| crystal | symmetry | case | theory | remark | result |
|---|---|---|---|---|---|
| Li2BaCaP2 | P-3m1 | point defect Ar_{i}^×, vs. pure elements, 54 atoms/cell | vdW-DF3-opt2 | doubtful: it includes the strain energy of another functional's geometry | defect formation energy 2.60 eV |
| Ni2GaO4 | I4_1/amd | - | DFT-LDA | - | electronic density of states near the Fermi level (within about 0.4 eV) 0.548 states/eV per atom; spin polarization P close to the Fermi level 63.07 %; maximum site-projected spin moment 1.141 Bohr magnetons |
| MgScCu2 | Fm-3m | (110) surface, 8.9 Å thick film | GGA-PBEsol | - | specific surface energy 1.34 J/m2 |
| Ca3Pd2 | R-3 | Hf substituting for Ca (14-fold site), 1 in 18 | r²SCAN+SOC | doubtful: it includes the strain energy of another functional's geometry | substitutional energy 0.28 eV |
| Cs2TlCl5 | I4mm | (100) surface, 19.3 Å film | HSE06 hybrid DFT | - | ⟨dNN⟩ 2.792 angstrom; slab thickness d between the centres of the outermost atoms 18.98 angstrom; min. internuclear distance 2.455 angstrom |
| SnSi4 | Cm | B substituting for Si (site 2 of 5), 1 in 24 | r2SCAN meta-GGA | doubtful | substitutional energy 0.73 eV |
| Pd3Sb2 | Ibam | neutral Sb vacancy, 30-atom cell | GGA-PBEsol | - | electronic density of states near the Fermi level (within about 0.4 eV) 0.432 states/eV per atom |
| NaClF2 | R-3m | (10-10) surface, 5.4 Å thick film | HSE06 hybrid DFT | - | calculated minimum direct energy gap 3.849 eV |
| IrRh2Zn | I-4m2 | (100) surface, 3.8 Å thick film | HSE06 hybrid DFT | - | WF 4.79 eV |
| RuPt14Pd | P4/mmm | neutral Ru-on-Pt antisite (site 2 of 5), 32-atom cell, from the pure elements | HSE06 hybrid DFT | doubtful: it includes the strain energy of another functional's geometry | defect formation energy 0.60 eV |
| Hf2Se3 | C2/c | - | PET-OMat-S (machine-learned potential) | - | formation energy from the elements -1.19 eV per atom |
| Zr6N2O | Pnnm | (001) surface, 14.6 Å film | vdW-DF2 | - | WF 3.50 eV |
| Ta2Pt3S2Se8 | C2/m | sheet, 2 ML | rVV10 | - | WF 5.37 eV |
| potassium niobium oxide | Amm2 | point defect Na_{K}, sublattice concentration 1/6 | HSE06 hybrid DFT | - | calculated largest Eg near the Fermi energy 3.611 eV; calculated E_LUMO − E_HOMO 3.611 eV |
| YSc2Pt9 | P4/mmm | point defect V_{Pt}^× (site 3 of 4), vs. pure elements, 24 atoms/cell | GGA-PBEsol | - | defect formation energy 2.45 eV |
| K2NaZnF6 | - | (110) film, about 9 Å thick, with chlorine in place of the outermost fluorine | HSE03 | - | calculated band gap 0.00 eV |
| YNbO4 | P2/c | (010) surface, 10.8 Å film | BEEF-vdW | - | conduction band minimum below the vacuum level 4.02 eV |
| SrZn2InGa | Imm2 | (010) surface, 8.7 Å thick film | HSE06 hybrid DFT | doubtful: it includes the strain energy of another functional's geometry | specific surface energy 0.84 J/m2 |
| LiGaO2 | I-42d | neutral Li vacancy, 32-atom cell | vdW-DF | - | total spin moment per cell 1 Bohr magnetons; maximum site-projected spin moment 0.223 Bohr magnetons |
| SrCuO2 | - | (100) film, about 9 Å thick, with nickel in place of the outermost copper | HSE06 hybrid DFT | - | magnetic moment per atom 0.08 μ_B/atom |
| PdAu2Sn4 | C2/m | (110) surface, 7.8 Å thick film | HSE06 hybrid DFT | - | WF 4.35 eV |
| PbSn3Se4 | Cmmm | point defect S_{Se} (next to 1 Pb and 5 Sn), sublattice concentration 1/16 | GGA-PBEsol | - | substitutional energy 0.04 eV |
| MgRh2BiO6 | R3 | point defect V_{O}^× (3-fold site), 40-atom host supercell | r2SCAN meta-GGA | - | mean outward relaxation of the nearest neighbours around the defect 0.080 angstrom; maximum host-atom displacement Δr_max 0.272 angstrom |
| Si5C3Sn2 | Cm | - | MACE-MPA-0 (machine-learned potential) | - | Hill-averaged shear modulus GH 44.97 GPa; VRH-averaged elastic modulus E 118.5 GPa; frequency of the highest optical mode at Γ in the computed cell 660.5 1/cm; Hill-averaged Poisson ratio 0.318; Vickers hardness predicted by an empirical model 6.790 GPa; longitudinal wave speed cL in a polycrystal 6.318 km s⁻¹ |